Simulation summary

Crystal; Theory; Nearest-neighbor S distance at the lowest-energy site [angstrom]; Vertical adatom height in the most favourable adsorption site, referenced to the clean surface's outermost atom [angstrom]; Bader charge at the most stable site [e]; Magnitude of the adatom's Hirshfeld magnetic moment (spin only) at the lowest-energy site [μ_B]
a single Ni adatom on monolayer WS2; r²SCAN+rVV10; 2.10; 0.95; 0.38; 0.00